Calculated properties

r2SCAN gives Ti substituting for V in V2AlC MAX phase (P63/mmc) (1 in 16) a substitution energy of -0.38 eV.
PET-OMat-S (machine-learned potential) gives monoclinic MgLi2SiSe2S2 (C2, No. 5) a volume of 22.0 Å³ per atom.
LDA predicts that a neutral yttrium vacancy defect (site 1 of 2) in monoclinic Y6GaTe5 (C2/m, No. 12) (supercell of 36 atoms) has a density of states within about 0.4 eV of the Fermi level of 0.391 states/eV per atom.
vdW-DF2 gives NaF3 (R-3m) a lowest optical phonon at the zone centre (negative if imaginary) of 165.6 cm⁻¹.
r2SCAN gives tetragonal Cd2Hg2ZnTe5 (I-4m2, No. 119) a volume of 33.9 Å³ per atom.
r2SCAN gives tetragonal protactinium tetrachloride (I4_1/amd, No. 141) a largest spin moment on one atom of 1.041 μB.
r2SCAN gives lead replacing gallium (site 2 of 2) in orthorhombic Ga3AlSb4 (Amm2, No. 38) (doped with 8.33% lead) a lattice constant a of 4.390 Å, a lattice constant b of 8.764 Å, a lattice constant c of 12.39 Å, a mean distance from the doped site to its 4 nearest neighbours of 2.934 Å and a change in volume per atom of 2.658 %.
PBEsol predicts that zirconium replacing titanium in tetragonal TiV (P4/nmm, No. 129) (sublattice concentration 1/16) has a density of states within about 0.4 eV of the Fermi level of 1.541 states/eV per atom.